Calculated properties

formula	space group	method	remark	B/G	speed of sound (longitudinal) [km s⁻¹]	v$_t$ [km s⁻¹]	average speed of sound [km s⁻¹]	Θ$_D$ [K]	minimum lattice thermal conductivity [W/m·K]
CrPSe$_3$S	C2/m	r2SCAN+rVV10	-	1.63	3.55	2.06	2.29	240	0.53
Nb2W3Mo4	P-3m1	DFT (r2SCAN)	metallic, and in good metals electrons carry most of the heat	2.21	5.78	3.07	3.43	404	1.0
LiSc$_3$Cl$_8$	R$\bar{3}$m	r2SCAN+rVV10	metallic, and in good metals electrons carry most of the heat	1.80	3.90	2.20	2.45	258	0.58
Ce2WC2	P42/mnm	DFT (r2SCAN)	metallic, and in good metals electrons carry most of the heat	1.79	4.71	2.66	2.96	344	0.85
Mg$_2$PdSn$_2$	I4$_1$/amd	DFT (r2SCAN)	metallic, and in good metals electrons carry most of the heat	2.83	4.15	2.04	2.29	245	0.59
Ni2B	Fm-3m	DFT (r2SCAN)	metallic, and in good metals electrons carry most of the heat	3.01	6.86	3.29	3.70	524	1.7
La$_7$Sb	Fm$\bar{3}$m	DFT (r2SCAN)	metallic, and in good metals electrons carry most of the heat	1.61	2.99	1.74	1.93	179	0.35
Sc5MgZn4	P4/mmm	DFT (r2SCAN)	metallic, and in good metals electrons carry most of the heat	1.83	5.32	2.99	3.33	369	0.87
Ca$_2$NiCoN$_2$	Pmmm	DFT (r2SCAN)	-	1.90	6.70	3.72	4.15	503	1.3
Cr$_4$GeSe$_8$	F$\bar{4}$3m	DFT (r2SCAN)	metallic, and in good metals electrons carry most of the heat	1.96	4.15	2.29	2.55	270	0.61
Hf2Mn3Al	P63/mmc	DFT (r2SCAN)	metallic, and in good metals electrons carry most of the heat	1.09	4.80	3.08	3.39	398	0.95
Ca$_2$As$_3$	P2/c	DFT (r2SCAN)	-	1.57	4.48	2.63	2.92	301	0.65